{"compound": "monoclinic CuBS2", "space_group": "P21", "system": "under uniaxial strain of +0.75% in the [001] direction", "method": "HSE06", "volume [Å³/atom]": 16}
{"compound": "hexagonal Ta2Cr2AlC3", "space_group": "P63/mmc", "method": "GGA-PBEsol", "volume [Å³/atom]": 11}